Computed values

hybrid DFT (HSE06) gives Ca4PBiCl2 [P2/m] a highest zone-centre vibration of the computed cell of 264.8 cm⁻¹. DFT (PBEsol) predicts that Y3Ga5O4 [C2] has a volume of 17 Å³ per atom. DFT (r2SCAN) gives MoRu3Si4 [R3] a lowest optical phonon at the zone centre (negative if imaginary) of 155.9 cm⁻¹. hybrid DFT (HSE06) predicts that LaTaNbAu2 [I-4m2] has a theoretical band gap of 0.0 eV. DFT (PBEsol) gives CdZnSnSe4 [I-4] a theoretical band gap of 0.8 eV. hybrid DFT (HSE06) predicts that SnSi3Ge4 [Pm] has a volume of 23 Å³ per atom. PBEsol0 gives Mg3ZnO4 [P3m1] a theoretical smallest direct gap of 4.462 eV. DFT (PBEsol) gives AlN [Fm-3m] (-3% biaxial strain in the (110) plane, other dimensions held) a static dielectric constant of 15. Measurements on unstrained AlN (P63mc) find a static permittivity of 8.7 (at 10 GHz). SevenNet-0 (machine-learned potential) predicts that ZrTaRu2 [P4/mmm] has an elastic constant C44 of 19.41 GPa, a Poisson's ratio (Hill average) of 0.443, a longitudinal speed of sound in a polycrystal of 4.115 km/s, a transverse speed of sound in a polycrystal of 1.316 km/s and an elastic Debye temperature of 173.7 K. SOGGA11 gives Nb2WVC4 [Cm] a volume of 11 Å³ per atom. rigid-ion Morse (force field) predicts that ZrSiGe2O8 [Immm] (at 5 GPa) (remark: without LO-TO splitting) has a highest zone-center phonon frequency of 1089 cm⁻¹. PET-OMAD-S (machine-learned potential) predicts that Hg3PbS4 [P-43m] has a shear modulus (Hill average) of 6.86 GPa, a Young's modulus (Hill average) of 19.74 GPa, a highest zone-centre vibration of the computed cell of 261.4 cm⁻¹, a Poisson's ratio (Hill average) of 0.439, a longitudinal speed of sound in a polycrystal of 2.991 km/s and a transverse speed of sound in a polycrystal of 0.984 km/s. DFT (PBEsol) predicts that NaCd2InSe4 [I-42m] has a mean electron effective mass of 0.11 electron masses. DFT (PBEsol) gives Be2TeO [Cmmm] a volume of 14 Å³ per atom. DFT (r2SCAN) gives Sr2Cu2SiGe [P-6m2] a density of states within about 0.2 eV of the Fermi level of 0.685 states/eV per atom, a shear modulus (Hill average) of 30.07 GPa, a Young's modulus (Hill average) of 77.43 GPa, an elastic constant C11 of 111.0 GPa, an elastic constant C12 of 63.95 GPa and an elastic constant C13 of 27.90 GPa. DFT (PBEsol) gives SrZrPd2 [P4/mmm] a resistivity times mean free path, ρλ (mean over directions) of 14.29 10⁻¹⁶ Ω m², a resistivity times mean free path, ρλ (in the basal plane) of 12.91 10⁻¹⁶ Ω m², a resistivity times mean free path, ρλ (along c) of 18.14 10⁻¹⁶ Ω m², a Poisson's ratio (Hill average) of 0.326, a longitudinal speed of sound in a polycrystal of 4.026 km/s and a transverse speed of sound in a polycrystal of 2.048 km/s. r2SCAN+rVV10 predicts that SnGe3Si6 [Imm2] (-1.5% biaxial strain in the (100) plane) has an energy relative to the unstrained cell of 6.037 meV/atom and a mean in-plane stress, positive in tension of -2.946 GPa. HISS predicts that CdGeP2 chalcopyrite (-3% biaxial strain in the (110) plane) has a theoretical smallest direct gap of 1.849 eV, an energy relative to the unstrained cell of 20.49 meV/atom and a mean in-plane stress, positive in tension of -5.013 GPa. In experiments on unstrained CdGeP2 (chalcopyrite, I-42d), the band gap is 1.8 eV (298 K). HSE06+D3(BJ) predicts that ZrSn2S4Se2 [P3m1] (at 3 GPa) has a theoretical smallest direct gap of 1.700 eV. DFT (r2SCAN) predicts that Cd2ZnSeTe2 [C222] has a density of 6.266 g/cm³, a mean distance to the nearest neighbour of 2.690 Å, a lattice constant a of 4.540 Å, a lattice constant b of 7.294 Å, a lattice constant c of 9.994 Å and a mean distance from the Zn site to its 2 nearest neighbours of 2.679 Å. DFT (PBEsol) predicts that CaBiAsO6 [P312] has a bulk modulus of 102 GPa. PBEsol+SOC predicts that SnSi3 [P-4m2] (at 1 GPa) (remark: without LO-TO splitting) has a highest zone-center phonon frequency of 461 cm⁻¹. DFT (PBEsol) predicts that HfZrZn2 [P4/mmm] has a lowest optical phonon at the zone centre (negative if imaginary) of 115.1 cm⁻¹. PET-MAD-S 1.6 (machine-learned potential) predicts that Nb6ReAl [Pm-3] has a longitudinal speed of sound in a polycrystal of 4.656 km/s, a transverse speed of sound in a polycrystal of 2.047 km/s and an elastic Debye temperature of 265.4 K. DFT (r2SCAN) gives TaAu [Cmme] (at 20 GPa) a volume of 16 Å³ per atom. DFT (PBEsol) predicts that W2InSi3 [P4mm] (remark: without LO-TO splitting) has a highest zone-center phonon frequency of 425 cm⁻¹. DFT (PBEsol) predicts that scheelite-type BaWO4 [I41/a] (at 6 GPa) has a volume of 15 Å³ per atom. BEEF-vdW predicts that Rb3K3OTe2 [Fmm2] has a volume of 38 Å³ per atom. hybrid DFT (HSE06) predicts that Ga3Al2PAs4 [R3m] (on the lattice of In3Al2PAs4) has a theoretical smallest direct gap of 0.883 eV. CHGNet 0.3.0 (machine-learned potential) predicts that CsCl-type RhAl (-3% biaxial strain in the (110) plane) has a volume of 13 Å³ per atom. PET-OMat-S+D3(BJ) (machine-learned potential) gives Ba3SeO6 [R-3] a shear modulus (Hill average) of 26.61 GPa, a Young's modulus (Hill average) of 73.28 GPa, an elastic constant C11 of 139.2 GPa, an elastic constant C12 of 80.55 GPa, an elastic constant C13 of 76.88 GPa and an elastic constant C33 of 146.7 GPa. DFT (r2SCAN) gives MgLa2ZrO6 [R-3] (on the lattice of MgLa2TiO6) (remark: without LO-TO splitting) a highest zone-center phonon frequency of 785 cm⁻¹.